r²SCAN+rVV10 run on OSG (SiCOH) with one methyl group per Si atom (modeled as Si22C22O33H66), reaction Si-CH3 + CH3OH → Si-OCH3 + CH4 of one molecule with one Si-CH3 bond, for one representative 1.84 Å Si–C bond, attacked Si coordinated by 3 O and 1 C, leaving C by 3 H and 1 Si, at 110°, 111° and 112° to the breaking bond (remark: not checked against measurements; the glass is a bond-switching model) finished: energy of the molecule beside the bond before it reacts (relative to the free gas and the empty glass) = -0.08 eV
PBE0-D3(BJ) on r²SCAN+rVV10 geometries run on Si-rich hydrogenated amorphous silicon nitride (a-SiN:H, 13 at.% H, Si52N56H16 supercell), reaction Si-N + HCl → Si-Cl + H-N of one molecule with one Si-N bond, one representative bond, d(Si–N) = 1.71 Å, forming ∠Si–N–Si = 105° and 117°, attacked Si bound to 4 N, leaving N to 3 Si (remark: not checked against measurements; the glass is a bond-switching model) finished: energy of the molecule beside the bond before it reacts (relative to the free gas and the empty glass) = -0.21 eV
r²SCAN+rVV10 run on a-Si:H with 10 at.% H (H12Si108 model), reaction Si-Si + H2S → Si-SH + H-Si of one molecule with one Si-Si bond, one 2.29 Å bond taken as representative, with the attacked Si bonded to 1 H and 3 Si and the leaving Si bonded to 4 Si at angles of 103°, 113° and 123° to the bond (remark: not checked against measurements; a learned potential made the glass; some cells of the glass have a lower form) finished: energy of the molecule beside the bond before it reacts (relative to the free gas and the empty glass) = 0.30 eV
r²SCAN+rVV10 run on H-containing amorphous SiOCN (11 at.% H, simulated as Si40O40N18C10H14), reaction Si-C + HBr → Si-Br + H-C of one molecule with one Si-C bond, for one 1.86 Å bond taken as typical, with C (coordinated to 2 H and 2 Si, at 109°, 110° and 112° to the bond) displaced from the attacked Si (coordinated to 2 O, 1 N and 1 C) (remark: not checked against measurements; the glass is a bond-switching model) finished: energy of the molecule beside the bond before it reacts (relative to the free gas and the empty glass) = -0.59 eV
r²SCAN+rVV10 run on amorphous Zr2Al2O7, reaction Zr-O + NH3 → Zr-NH2 + H-O of one molecule with one Zr-O bond, at one 2.17 Å bond picked for a low transition state, with the attacked Zr bonded to 7 O, and the leaving O to 1 Al and 2 Zr at angles of 99° and 138° to the bond (remark: not checked against measurements; a learned potential made the glass; the search is unsure in glasses with a metal) finished: energy of the molecule beside the bond before it reacts (relative to the free gas and the empty glass) = -0.25 eV
PBE0-D3(BJ) on r²SCAN+rVV10 geometries run on GeSe in non-crystalline form, reaction Ge-Se + H2O → Ge-OH + H-Se of one molecule with one Ge-Se bond, single typical bond, r = 2.37 Å, nearest neighbors 2 Se + 2 Ge for the attacked Ge and 2 Ge for the leaving Se, θ(Ge–Se–Ge) = 107° (remark: not checked against measurements; a learned potential made the glass; other bonds change too) finished: energy of the molecule beside the bond before it reacts (relative to the free gas and the empty glass) = 0.56 eV
r²SCAN+rVV10 run on Ta3N5 in non-crystalline form, reaction Ta-N + NH3 → Ta-NH2 + H-N of one molecule with one Ta-N bond, single 1.97 Å bond picked for low TS energy, attacked Ta 5-fold coordinated by N, leaving N 3-fold coordinated by Ta with its other bonds at 100° and 135° to this one (remark: not checked against measurements; a learned potential made the glass; other bonds change too; the search is unsure in glasses with a metal) finished: energy of the molecule beside the bond before it reacts (relative to the free gas and the empty glass) = -0.15 eV
PBE0-D3(BJ) on r²SCAN+rVV10 geometries run on Si40C44H60 model of a-SiC:H at 42 at% H, reaction Si-CH3 + HBr → Si-Br + CH4 of one molecule with one Si-CH3 bond, single reactive Si–C bond (1.87 Å, chosen for low TS energy), attacked Si coordinated to 1 H and 3 C, leaving C coordinated to 3 H and 1 Si, making 107°, 112° and 114° with the bond (remark: not checked against measurements; the glass is a bond-switching model) finished: energy of the molecule beside the bond before it reacts (relative to the free gas and the empty glass) = -0.04 eV
r²SCAN on r²SCAN+rVV10 geometries run on amorphous SiO2 (OH/Si = 1/6, modeled as Si36O75H6), reaction Si-OH + CH3OH → Si-OCH3 + H2O of one molecule with one Si-OH bond, at one 1.61 Å bond selected for a low transition-state energy, attacked Si coordinated by 4 O, leaving O by 1 H and 1 Si, Si–O–H angle 121° (remark: not checked against measurements; the glass is a bond-switching model; includes a lasting rearrangement of the glass) finished: energy of the molecule beside the bond before it reacts (relative to the free gas and the empty glass) = -0.22 eV
PBE0-D3(BJ) on r²SCAN+rVV10 geometries run on GeS2 in non-crystalline form, reaction S-S + HBr → S-Br + H-S of one molecule with one S-S bond, at one 2.06 Å bond picked for a low product, with the attacked S bonded to 1 S and 1 Ge, and the leaving S to 1 S and 1 Ge at an angle of 114° to the bond (remark: not checked against measurements; a learned potential made the glass) finished: energy of the molecule beside the bond before it reacts (relative to the free gas and the empty glass) = -0.53 eV
rev-vdW-DF2 on r²SCAN+rVV10 geometries run on Zn2SiO4 in non-crystalline form, reaction Si-O + NH3 → Si-NH2 + H-O of one molecule with one Si-O bond, scission of one typical 1.64 Å bond, first shell of attacked Si: 4 O, of departing O: 1 Si + 2 Zn, O-centered angles involving this bond 121° and 125° (remark: not checked against measurements; a learned potential made the glass; other bonds change too; the search is unsure in glasses with a metal) finished: energy of the molecule beside the bond before it reacts (relative to the free gas and the empty glass) = 1.09 eV
r²SCAN+rVV10 run on Si2N2O in non-crystalline form, reaction Si-N + CH3OH → Si-OCH3 + H-N of one molecule with one Si-N bond, single site selected for a low product, r(Si–N) = 1.74 Å, 1 O + 3 N on the attacked Si, 3 Si on the leaving N, angles to the bond 115°/121° (remark: not checked against measurements; a learned potential made the glass; other bonds change too) finished: energy of the molecule beside the bond before it reacts (relative to the free gas and the empty glass) = -0.12 eV
r²SCAN on r²SCAN+rVV10 geometries run on InGaZnO4 in non-crystalline form, reaction In-O + NH3 → In-NH2 + H-O of one molecule with one In-O bond, one representative scissile bond (2.14 Å), attacked In centre bound to 6 O, leaving-group O bound to 1 Ga and 2 In at 120° and 131° to the scissile bond (remark: not checked against measurements; a learned potential made the glass; other bonds change too; the search is unsure in glasses with a metal) finished: energy of the molecule beside the bond before it reacts (relative to the free gas and the empty glass) = 1.99 eV
rev-vdW-DF2 on r²SCAN+rVV10 geometries run on borophosphosilicate glass with three B and two P to 14 Si (modelled as Si28B6P4O75), reaction P=O + H2 → P(H)-OH of one molecule with one P=O bond, at one 1.45 Å bond picked as typical, with the attacked P bonded to O at 1.45, O at 1.57, O at 1.57 and O at 1.58 Å, and the double bond's O to 1 P (remark: not checked against measurements; the glass is a bond-switching model) finished: energy of the molecule beside the bond before it reacts (relative to the free gas and the empty glass) = -0.09 eV
r²SCAN on r²SCAN+rVV10 geometries run on densified amorphous SiO2, reaction Si-O + HCl → Si-Cl + H-O of one molecule with one Si-O bond, at one 1.63 Å bond picked as typical, with the attacked Si bonded to 4 O, and the leaving O to 2 Si at an angle of 124° to the bond (remark: not checked against measurements; the glass is a bond-switching model) finished: energy of the molecule beside the bond before it reacts (relative to the free gas and the empty glass) = 1.65 eV
PBE0-D3(BJ) on r²SCAN+rVV10 geometries run on amorphous Ga2O3, reaction Ga-O + NH3 → Ga-NH2 + H-O of one molecule with one Ga-O bond, at one 1.79 Å bond picked for a low transition state and for a low product, with the attacked Ga bonded to 4 O, and the leaving O to 2 Ga at an angle of 103° to the bond (remark: not checked against measurements; a learned potential made the glass; other bonds change too; the search is unsure in glasses with a metal; includes a lasting rearrangement of the glass) finished: energy of the molecule beside the bond before it reacts (relative to the free gas and the empty glass) = -1.09 eV
r²SCAN+rVV10 run on HfAl2O5 in non-crystalline form, reaction Hf-O + NH3 → Hf-NH2 + H-O of one molecule with one Hf-O bond, one 3.89 Å bond, chosen for its low-lying saddle point, between the attacked Hf (bonded to 6 O) and the leaving O (bonded to 1 Al and 2 Hf, at 64°, 67° and 134° to the bond) (remark: not checked against measurements; a learned potential made the glass; other bonds change too; the search is unsure in glasses with a metal; counted from a lower form of the glass) finished: energy of the molecule beside the bond before it reacts (relative to the free gas and the empty glass) = -0.60 eV